Computed values

Within r2SCAN+rVV10, Tl2HgSe2 (thallium mercury selenide) (Pbam) is found to have a hole effective mass (harmonic mean over directions) of 1.034 m₀. Ca3Mg6SbP2As3 (P31m) was studied in r2SCAN meta-GGA, where its hole effective mass (harmonic mean over directions) equals 0.320 m₀ and its ΔE_mix vs. P3m1 CaMg2PAs and P3m1 CaMg2SbAs equals 5.315 meV/atom. LuCl2Br (C2/m) was studied in optB88-vdW, where its hole effective mass (harmonic mean over directions) equals 0.954 m₀. Within DFT (PBEsol), Mg2AgGaSe4 (magnesium silver gallium selenide) (I-42m) is found to have a hole effective mass (harmonic mean over directions) of 0.409 m₀, an arithmetic mean of the Voigt and Reuss shear moduli of 16.19 GPa, an E_VRH of 44.07 GPa, a stiffness matrix element C11 of 67.49 GPa and a stiffness matrix element C12 of 48.04 GPa. Within DFT-LDA, a 2D slab of VPO5 (P4/nmm) (2-layer-thick film) is found to have a hole effective mass (harmonic mean over directions) of 1.411 m₀. RaGa2Br6 (radium gallium bromide) (R3) was studied in r2SCAN+D3(BJ) (remark: doubtful), where its hole effective mass (harmonic mean over directions) equals 2.350 m₀. Within rMS-RPBEl, ordered InTe0.5S0.5 (Pmn2_1) is found to have a hole effective mass (harmonic mean over directions) of 0.451 m₀. Within rVV10, AuTlBr4 (gold thallium bromide) (C2/m) (remark: doubtful) is found to have a hole effective mass (harmonic mean over directions) of 0.926 m₀. CaZrAsPO8 (Cm) was studied in DFT (PBEsol) (remark: doubtful), where its hole effective mass (harmonic mean over directions) equals 2.895 m₀. Within BEEF-vdW, AcHO2 (P2_1/m) is found to have a hole effective mass (harmonic mean over directions) of 3.546 m₀. Within vdW-DF3-opt1, CsBaIrH6 (cesium barium iridium hydride) (F-43m) (remark: doubtful) is found to have a hole effective mass (harmonic mean over directions) of 7.477 m₀. Within r2SCAN meta-GGA, Na2ThF6 (sodium thorium fluoride) (P-31m) (remark: doubtful) is found to have a hole effective mass (harmonic mean over directions) of 7.993 m₀. SrCa5O6 (strontium calcium oxide) (C2/m) was studied in r2SCAN meta-GGA, where its hole effective mass (harmonic mean over directions) equals 0.887 m₀. Within HSE06+D3(BJ), Al2S3 (aluminum sulfide) (Cmc2_1) is found to have a hole effective mass (harmonic mean over directions) of 0.853 m₀, an arithmetic mean of the Voigt and Reuss shear moduli of 29.41 GPa, an E_VRH of 74.34 GPa and a νH of 0.264. Within r2SCAN+D3(BJ), a 2D slab of ordered MoS0.5SeTe0.5 (Cm) (1-layer slab) (remark: doubtful) is found to have a hole effective mass (harmonic mean over directions) of 0.701 m₀. Within r2SCAN+rVV10, HfSeH2 (R-3m) is found to have a hole effective mass (harmonic mean over directions) of 0.554 m₀. GaAl2AsSb2 (Cm) was studied in r2SCAN meta-GGA, where its hole effective mass (harmonic mean over directions) equals 0.181 m₀. Within rev-vdW-DF2, ordered W0.4Mo0.6S0.8Se1.2 (Cm) is found to have a hole effective mass (harmonic mean over directions) of 0.824 m₀. Within mTASK, SrBe2P2 (strontium beryllium phosphide) (I4/mmm) (remark: doubtful) is found to have a hole effective mass (harmonic mean over directions) of 0.315 m₀. Within r2SCAN-L, ScBiO4 (scandium bismuth oxide) (P2/c) (remark: doubtful) is found to have a hole effective mass (harmonic mean over directions) of 2.321 m₀. SrAu2SiSe4 (I222) was studied in r2SCAN meta-GGA, where its hole effective mass (harmonic mean over directions) equals 0.537 m₀. Within DFT-LDA, Mg2Al2S3Te2 (P-3m1) is found to have a hole effective mass (harmonic mean over directions) of 0.353 m₀. Ag4SiSe4 (Cm) was studied in DFT (PBEsol) (remark: doubtful: the gap is so narrow that the bands may be inverted), where its hole effective mass (harmonic mean over directions) equals 0.964 m₀. Within r2SCAN meta-GGA, BaCrO4 (barium chromium oxide) (Cmcm) (remark: doubtful) is found to have a hole effective mass (harmonic mean over directions) of 5.796 m₀. LiAg2VS3Se (Cm) was studied in HSE06 hybrid DFT, where its hole effective mass (harmonic mean over directions) equals 0.705 m₀ and its median of the energy distribution of optical transitions equals 5.583 eV. Within HSE03, AgCd2AlS4 (silver cadmium aluminum sulfide) (I-42m) (remark: doubtful) is found to have a hole effective mass (harmonic mean over directions) of 1.281 m₀. Within r2SCAN meta-GGA, ordered KAuSe0.25S1.75 (Imm2) is found to have a hole effective mass (harmonic mean over directions) of 2.082 m₀ and a ΔE_mix vs. P4/mbm KAuSe2 and P4/mbm KAuS2 of 2.281 meV/atom. Within HSE06 hybrid DFT, AgHg2GaSe3S (Cm) is found to have a hole effective mass (harmonic mean over directions) of 0.227 m₀ and a ΔE_mix vs. I-42m AgHg2GaSe4 and I-42m AgHg2GaS4 of 2.829 meV/atom. SrAsO3 (C2/m) was studied in HSE06 hybrid DFT (remark: doubtful), where its hole effective mass (harmonic mean over directions) equals 0.602 m₀. Within HSEsol, ZrTi3Ni4In2Sb2 (C2) is found to have a hole effective mass (harmonic mean over directions) of 0.736 m₀. Within r2SCAN+rVV10, Mo4S2TeSe5 (Pm) is found to have a hole effective mass (harmonic mean over directions) of 1.010 m₀, an arithmetic mean of the Voigt and Reuss shear moduli of 34.66 GPa, an E_VRH of 84.32 GPa, a ΔE_mix vs. Pmn21 Mo2STe3 and Pmn21 Mo2SSe3 of 7.774 meV/atom and a νH of 0.216. Within DFT (PBEsol), Cs2OsO4 (I-42m) (remark: doubtful) is found to have a hole effective mass (harmonic mean over directions) of 8.719 m₀.